DFT results

* GeSb (C2/m, monoclinic): r2SCAN+rVV10 compression modulus 32 GPa
* Eu3Ag2In9 (Immm): r2SCAN compression modulus 51 GPa
* Re₁₄RuOs (P3m1, trigonal): r2SCAN compression modulus 382 GPa
* LiCu₄Sn (F4̄3m, cubic): r2SCAN compression modulus 107 GPa